According to LDA + Kubo-Greenwood on PBEsol geometries, C atoms dispersed at random in the lattice interstices of cubic NiAl in Pm-3m, #221 (11.8 per 100 host sites, initial site from a DFT search, static lattice, directionally averaged) (remark: not checked against measurements; the interstitials may not be on their most stable site; another site could change it twofold or more; many interstitials left their starting site; the lattice partly rebuilt itself on relaxing; a cell changed shape, which a film might not allow; not fully relaxed) has a residual resistivity of 134 μΩ cm and a residual resistivity per defect concentration of 11 μΩ cm per % of sites.
At the r²SCAN + Kubo-Greenwood on PBEsol geometries level, O atoms dispersed at random in the lattice interstices of trigonal Ni2Al3 in P-3m1, #164 (3.0 per 100 host sites, initial site from a DFT search, static lattice, directionally averaged) (remark: not checked against measurements; the interstitials may not be on their most stable site; another site could change it twofold or more; many interstitials left their starting site) shows a residual resistivity of 49.4 μΩ cm and a residual resistivity per defect concentration of 16 μΩ cm per % of sites.